Computed values

At the DFT-PBEsol level, In_{Cd} (next to 3 S and 1 Te) in ordered CdS0.5Te0.5 (P3m1) ((0001) biaxial strain ε∥ = +3% (ordered-cell indexing), 1 of 18 sublattice sites) shows a cell parameter a of 4.477 angstrom, a cell length c of 6.971 angstrom, a mean dopant–neighbour distance over the 4 closest atoms of 2.748 angstrom and a lattice volume change on a per-atom basis of 0.191 %.

According to DFT-PBEsol, Re_{W} in a sheet of WTe2 (tungsten(IV) telluride) (on 1 of 12 sublattice sites) has a cell parameter a of 3.496 angstrom, a separation of the outermost nuclei along the surface normal of 3.709 angstrom, a mean dopant–neighbour distance over the 6 closest atoms of 2.672 angstrom and a per-atom area change ΔA/A0 of 0.439 %.